[BEEF-vdW on rev-vdW-DF2 geometries] bare Cu(100), ordered monolayer of the thiol C6H5F9S (R-SH → RS* + ½ H2, R = 1H,1H,2H,2H-perfluorohexyl), 2.63 molecules per nm², 1 per cell (remark: not checked against measurements; without the metal adatoms that real thiolates bind): reaction energy per molecule (from the uncoated surface and the gas, negative if favourable) = -1.53 eV
[transition-state theory on RPBE with PBEsol's prefactor] one Rh adatom at the A step of Pd(111), the step with a square microfacet (remark: the same calculation in r2SCAN+rVV10 missed its lab check on barriers; the adatom is metastable, as it's lower once it enters or rearranges the surface; the slab's magnetism may be an artefact; the prefactor is assumed, and may be tenfold off; only a scale, as the barrier is under 3 kT): rate per path of descending the step by exchange (250 °C) = 2.5e+11 s⁻¹, rate per path of descending the step by exchange (400 °C) = 4.1e+11 s⁻¹
[HSE06 on r2SCAN+rVV10 geometries] vacuum-separated HfO2 (110) slab containing 8 cation planes and constructed from the tetragonal structure (space group P42/nmc), indexed on a 3.6 × 3.6 × 5.2 Å cell, bare (remark: not checked against measurements; it may have no barrier to the lower form; only metastable; the k-mesh can miss a band edge): ionisation energy (face with the higher vacuum level) = 8.26 eV, ionisation energy (face with the lower vacuum level) = 8.18 eV, electron affinity (face with the higher vacuum level) = 3.04 eV, electron affinity (face with the lower vacuum level) = 2.96 eV
[r2SCAN] In1 P1 (F-43m), Sb on P's site at the P core of the 30° Shockley partial, Burgers vector 1/6⟨112⟩, line along ⟨110⟩, glide plane (111), core structure: glide set, with its core atoms paired along the line, one defect per 16.7 Å of line (remark: this method missed its lab check in Si): binding energy to the dislocation (positive if they attract, charge 0) = 0.27 eV
[r2SCAN] amorphous GaZnO_x (Ga/Zn = 1/1), Ga atom (with a share of the trapped electrons; neighbours O at 1.84, 1.97 and 1.98 Å; nearest metal Zn at 2.65 Å; 1.62 Å from the defect) at an O vacancy (charge 0; the missing O was bonded to 1 Ga and 3 Zn; nearest metals Zn at 1.6 Å, Ga at 1.6 Å, Zn at 1.8 Å, Ga at 3.0 Å and Zn at 3.0 Å) (remark: not checked against measurements; a learned potential made the glass; with the core hole its sign may differ): initial-state Ga 1s binding-energy shift (relative to its element's mean in the defect-free film) = 0.32 eV, initial-state Ga 1s binding-energy shift (relative to the same atom without the defect) = 0.10 eV
[r2SCAN molecular dynamics] Si(111):H (1 H on each outermost Si), recoil ejection of SiH from the surface, kick 50° from the outward normal at a random open azimuth to the group SiH as a whole, which has 3 Si-Si bonds to the surface and whose Si lies 1.50 Å below the highest atom, 1.15 nm² cell at 0 K (remark: not checked against measurements): outward kinetic energy left to the SiH once it has escaped (estimated after a recoil of 10.3 eV) = 0.02 eV, outward kinetic energy left to the SiH once it has escaped (estimated after a recoil of 13.53 eV) = 1.02 eV, outward kinetic energy left to the SiH once it has escaped (estimated after a recoil of 15.6 eV) = 1.56 eV
[r2SCAN] amorphous InGaZnO_x (In/Ga/Zn molar ratio 3/1/1), O atom (of a hydroxyl; neighbours Zn at 1.97 Å (which has 4 O), In at 2.17 Å (6 O), In at 2.60 Å (6 O); H at 0.975 Å; 0.98 Å from the defect) at interstitial H (charge -1; as a hydroxyl; nearest metals Zn at 2.4 Å, In at 2.6 Å, Ga at 2.6 Å, In at 2.7 Å and In at 2.9 Å) (remark: not checked against measurements; a learned potential made the glass; metals trap two of the electrons, and in HSE06 such forms are almost never as stable as charge +1; includes a lasting rearrangement of the glass; without the cell's charged background, about 0.2 eV higher per unit of positive charge; with the core hole its sign may differ): initial-state O 1s binding-energy shift (relative to its element's mean in the defect-free film) = 0.54 eV, initial-state O 1s binding-energy shift (relative to the same atom without the defect) = 0.88 eV
[HSE06] O vacancy near the interface between amorphous Al2O3 and bixbyite In2O3(001), Al2O3 on top, 4.0 Å into the amorphous Al2O3 from interface 1, at a site bonded to 3 Al (remark: one site in one model; one charge is only metastable; this method missed its lab check): transition level above valence band of bixbyite In2O3 (+1/0) = 3.06 eV, transition level below conduction band of bixbyite In2O3 (+1/0) = -0.46 eV, transition level above valence band of amorphous Al2O3 (+1/0) = 3.07 eV, transition level below conduction band of amorphous Al2O3 (+1/0) = 2.37 eV
[rev-vdW-DF2] pristine Ge(001)(2×1), band of the symmetric As-H stretch of AsH2 bonded to Ge (one mode per cell) at the reacting site after the step AsH3(g) → AsH2* + H* (at the two atoms of one dimer (bare Ge and bare Ge)), 2.6 nm² cell (remark: the product may have lower forms): harmonic wavenumber = 2027 cm-1
[ωB97X-D3(BJ)] gaseous Hf(allyl)(NMe2)3⁻, doublet, anion of: (allyl)tris(dimethylamido)hafnium: Hirshfeld charge on the Hf atom = 0.64 e, Hirshfeld charge on the allyl ligand = -0.61 e, least positive Hirshfeld charge on one dimethylamido ligand = -0.36 e, most positive Hirshfeld charge on one dimethylamido ligand = -0.31 e, Hirshfeld spin population on the Hf atom = 0.28, Hirshfeld spin population on the allyl ligand = 0.63
[harmonic transition-state theory on r2SCAN+rVV10//rev-vdW-DF2] the reaction Rh(hfac)(CO)2* → Rh(CF3C(O)CC(CF3)O)(CO)2* + H* on Rh(111) precovered with 7.6 O per nm², 1.57 nm² cell, hfac: hexafluoroacetylacetonate (remark: the same calculation in rev-vdW-DF2 missed its lab check on clean surfaces' barriers; the layer rearranges into a higher form than its reference, and a lower one may exist; the layer has a lower arrangement that the search missed; the barrier may be too high, as the path starts above the reactants' lowest state; the surface itself rearranges; the search may have missed a lower arrangement of the layer; the slab's lower magnetic state isn't used; may be too fast, as any rise to the separated fragments isn't counted): log10 of the forward rate constant in s⁻¹ (200 °C) = -11.1, log10 of the forward rate constant in s⁻¹ (300 °C) = -7.0, log10 of the forward rate constant in s⁻¹ (400 °C) = -4.1
[r2SCAN] Si2 Ti1 (Fddd), free-standing 1.24 nm thick (010) film, with a the shortest axis and c the longest, 18 atomic layers, both faces Si-terminated and cut 0.72 Å above the next Ti layer, with 4.9 F atoms/nm² adsorbed in an ordered layer on the top face, 300 K, current along [100], by projection on atomic spheres: share of the ballistic conductance (on the adsorbed F) = 0.6 %, share of the ballistic conductance (layer 1 from the top, Si) = 2.1 %, share of the ballistic conductance (layer 2 from the top, Ti) = 11.0 %, share of the ballistic conductance (layer 3 from the top, Si) = 1.4 %, share of the ballistic conductance (layer 4 from the top, Si) = 1.1 %, share of the ballistic conductance (layer 5 from the top, Ti) = 10.7 %